Compound	Symmetry	Case	Functional	Remark	Result
SiBr2N(CH3)2 on the Si-terminated (111) surface of C54-phase TiSi2	-	-	optB88-vdW//rev-vdW-DF2	the same calculation in rev-vdW-DF2 missed its lab check	formation energy against CH4(g), NH3(g), SiH4(g), HBr(g) and H2(g) -1.71 eV
GaAs (gallium arsenide)	-	Si interstitial defect (Si_i), at the global minimum of its migration energy profile	HSE06	the same calculation in r2SCAN missed its lab check	lowest principal elastic dipole moment at charge +2 and EF = Ev (positive sign: defect expands the lattice) 7.8 eV; second-largest principal value of the elastic dipole tensor Pij at q = +2 with the Fermi level at the valence band edge (positive sign for expansion) 9.3 eV; most positive principal value of the elastic dipole tensor for charge state +2, Fermi level pinned at the VBM (positive for an expansive defect) 9.3 eV
Cu (copper)	Fm-3m	substitutional Mg on the Cu site at the maximum of the generalized stacking fault energy (GSFE) curve for 1/2[1-10] slip on the (110) plane	RPBE on r2SCAN geometries	not checked against measurements	segregation energy at the site closest to the fault plane (negative = bound) -0.083 eV; segregation energy at the lowest-energy site near the fault (negative = bound) -0.102 eV
PdTeI	P42/mmc	r²SCAN geometry	PBEsol + Boltzmann transport with a constant mean free path	the same calculation in r2SCAN missed its lab check; without dispersion, so weakly bound layers or chains may lie too far apart; so anisotropic that a polycrystal's value can lie far from the mean	effective carrier density derived from the magnitude of the averaged Hall coefficient at 295 K 0.135 ×10²² cm⁻³
InGaZnO4 (amorphous, quench rate = 3 K/ps)	-	Zn atom (bonded to 4 O; 3.87 Å from the defect) at an O vacancy (charge 0; the missing O was bonded to 1 Ga and 2 Zn; nearest metals Ga at 1.4 Å, Zn at 1.8 Å, Zn at 1.9 Å, Ga at 2.9 Å and Ga at 3.0 Å)	LAK on r2SCAN geometries	such values missed their lab check; a learned potential made the glass	C_Q (e²qQ/h) of ⁶⁷Zn 26.6 MHz
β-silicon nitride	-	N vacancy (VN), +2 charge state, spin-1/2, at the N site with 3 Si neighbors at an average distance of 1.73 Å, near-Cs symmetry	r2SCAN on HSE06 geometries	this charge is never the stable one	N↑ − N↓ summed over all N atoms 0.36 electrons; N↑ − N↓ summed over all Si atoms 0.64 electrons
gas-phase ion-pair formation e⁻ + HfCpF2 → HfCpF⁺ + F⁻ + e⁻	-	-	ωB97M-V//ωB97X-D3(BJ)	not checked against measurements	thermochemical onset at 0 K 9.88 eV
alpha-Al2O3	R-3c	Ir on Al's site, net spin 2 μB at charge -2 and 1 μB at charge -3	DD-r2SCAN	one charge is never the lowest (negative U); the spin is unsure; from an extrapolated curve; such values missed their lab check	reorganization energy in charge state -3, from the optimized geometry of charge state -2 3.12 eV
NH3* → NH2* + H* on Ir(111) at a MeCp precoverage of 1.9 nm⁻²	-	slab cell with a surface area of 1.61 nm²	harmonic transition-state theory on r2SCAN+rVV10//rev-vdW-DF2	the same calculation in rev-vdW-DF2 missed its lab check on clean surfaces' barriers; any barrier to entering the layer is left out	log10 of the unblocked reaction probability per gas-surface encounter at 300 °C (no blocking by the layer) -3.3
C (carbon)	Fd-3m	substitutional Al atom (AlC), charge state -1, free-carrier scattering neglected, defect concentration 1 × 10²⁰ cm⁻³	PBEsol (partly with r2SCAN force constants) + T-matrix and Boltzmann transport	the same calculation in r2SCAN missed its lab check on dopants that give free carriers	suppression of the phonon thermal conductivity at 300 K 66 %; 1/κ_defective − 1/κ_pristine at 300 K 0.85 m K/kW
formation of cyclo[CCCHCHCH]* and H* from cyclo[CCHCHCHCH]* on the Ru(10-11) facet	-	-	RPBE//rev-vdW-DF2	not checked against measurements	reaction energy E_rxn, non-interacting separate adsorbates -0.08 eV
In2Ca	P63/mmc	r²SCAN geometry	LAK + Boltzmann transport with a constant mean free path	the same calculation in r2SCAN missed its lab check; the mean Hall coefficient's sign depends on the scattering that is assumed; so anisotropic that a polycrystal's value can lie far from the mean	normal Hall coefficient at 295 K (low field along a, negative for n-type conduction) -0.721 ×10⁻¹⁰ m³/C; normal Hall coefficient at 295 K in a weak magnetic field parallel to c (negative for n-type conduction) -12.3 ×10⁻¹⁰ m³/C; 295 K ordinary Hall coeff. (low field, avg. over directions, − for electrons, + for holes) -4.59 ×10⁻¹⁰ m³/C
AlEt3 adsorbed on TiN(111), with a full layer of NH in the places of the next N	-	coverage 1.08 per nm², intact	r2SCAN+rVV10	an idealized termination	net Bader charge of the adsorbate 0.03 e; Φ(with adsorbate) − Φ(without adsorbate) 1.53 eV
SiO2(101) surface (α-cristobalite) bearing 4.9 OH/nm² as single silanols	-	reaction O-MoOCl3* + H → O-MoOCl2* + HCl (ligand's removal by a hydrogen atom; following O-H* + MoOCl4 → O-MoOCl3* + HCl; the grafted Mo is bonded to one O of the surface), in-plane supercell area 1.63 nm²	HSE06-D3(BJ)//r2SCAN+rVV10	not checked against measurements	overall reaction energy, from separated reactants to separated products -2.39 eV
polar Pca2₁ phase of HfO2 with 6.25 cat.% Gd and compensating vacancies on 1.56% of O sites	-	σ = 0, Hf30Gd2O63 SQS (one configuration), monodomain, direction 1 = longest axis, direction 3 = +P defined from the fluorite structure	PBEsol	not checked against measurements	d33 -2.2 pm/V; d31 -2.2 pm/V; d32 -2.1 pm/V; d15 -2.5 pm/V; d24 7.6 pm/V; effective piezoelectric coefficient d33,f of a clamped film along c -3.61 pm/V
one Re atom on free-standing graphene with a four-atom hole (one C and its three neighbours) whose 6 rim atoms each carry one H	-	-	HSE06+rVV10 on r2SCAN+rVV10 geometries	the same calculation in r2SCAN+rVV10 missed its lab check	ΔETS for passing through the sheet (ref. adatom on pristine sheet) -1.01 eV
amorphous multicomponent oxide with In, Ga and Zn cations in a mole ratio of 4:2:3	-	Zn atom (bonded to 5 O at 1.96 to 2.16 Å), defect-free, melt-quenched sample 4	r2SCAN with semicore states	such values missed their lab check; a learned potential made the glass	C_Q (e²qQ/h) of ⁶⁷Zn -24.0 MHz
D022 Al3Nb	I4/mmm	r2SCAN structure	LAK + Boltzmann transport with a constant mean free path	not checked against measurements	transverse Lorentz-force magnetoresistance Δρ/ρ (mean over three axes, B × MFP = 100 T nm) 2.8 %; transverse Lorentz-force magnetoresistance Δρ/ρ (mean over three axes, B × MFP = 1000 T nm) 94 %; longitudinal orbital MR ratio [ρ(B) − ρ(0)]/ρ(0) at Bℓ = 100 T nm, three-axis mean 0.58 %; longitudinal orbital MR ratio [ρ(B) − ρ(0)]/ρ(0) at Bℓ = 1000 T nm, three-axis mean 7.9 %
ML α-In2Se3	-	uniform polarization reversal at fixed lattice, starting with the fourfold metal below and sixfold above, s is the path length over all atoms	r2SCAN+rVV10	not checked against measurements	energy relative to the start at s = 1.99 Å 22.7 meV per 5-atom cell; energy relative to the start at s = 2.31 Å 13.0 meV per 5-atom cell; energy relative to the start at s = 2.55 Å 11.8 meV per 5-atom cell
rutile tin dioxide	-	Ti on the Sn site (TiSn), charge +1, spin 1/2, about C2v symmetry, nucleus: Ti with 6 O at 1.85 to 2.21 Å, part of the defect, 2.21 Å from the atom with the most spin	PBEsol on HSE06 geometries	transition-metal guests' couplings missed their lab check	A_iso(⁴⁷Ti) 1.31 MHz; axial component of the ⁴⁷Ti hyperfine tensor, (A∥ − a_iso)/2 -0.09 MHz
the aqueous half-reaction [MoO3Cl2(H2O)]²⁻ + H⁺ + e⁻ ⇌ [MoO2Cl2(OH)]²⁻ + H2O	-	-	PBE0-D3(BJ)/SMD//B3LYP-D4 with no outer waters	the same calculation in ωB97M-V/SMD missed its lab check; the method's mean absolute error on like measurements is 0.38 V	E⁰ vs. standard hydrogen electrode 0.16 V
gas-phase dissociation Co(EtCp)2 → Co(EtCp) + EtCp	-	-	B2GP-PLYP-D3(BJ)//ωB97X-D3(BJ)	not checked against measurements	bond dissociation energy D_0 3.83 eV
amorphous Si2N2O	-	one N2 molecule, at one cell's bottleneck, in a ring of 5 Si, 4 N and 1 O atoms, centred 1.87 Å from the nearest atom of the undisturbed glass, closest contact N to O 2.18 Å	r2SCAN on r2SCAN+rVV10 geometries	not checked against measurements; a learned potential made the glass; for the intact gas, which may also react with the glass	activation energy of permeability (peak of the lowest-barrier path across the glass, gas-phase reference) 5.12 eV; diffusion barrier (highest point on the lowest-barrier path through the glass, relative to the lowest-energy site) 4.60 eV
o-Hf0.5Zr0.5O2(100) on a-SiO2	-	O vacancy (charge +2; 4.6 Å into the amorphous SiO2 from the interface; nearest its centre are Si at 2.3 Å, O at 2.4 Å and O at 2.5 Å) in a stack	PBEsol on HSE06 geometries	atoms' shifts narrowly missed their lab check; one small model of the interface; the alloy is an ordered stand-in; atoms move off their sites	initial-state Si 2p BE with the defect minus that without it, for one atom 2.3 Å from the defect center 0.60 eV; initial-state O 1s BE with the defect minus that without it, for one atom 2.4 Å from the defect center 0.16 eV; defect-induced ΔEB(O 1s) (initial state, one atom 2.5 Å from the defect center, lower of 2 distinct values there) 0.47 eV; defect-induced O 1s BE shift without final-state effects (one atom 2.5 Å from the defect center, higher signed value of the 2 site types there) 0.64 eV; initial-state O 1s BE with the defect minus that without it, for one atom 2.6 Å from the defect center 1.17 eV; initial-state O 1s BE with the defect minus that without it, for one atom 2.9 Å from the defect center 1.03 eV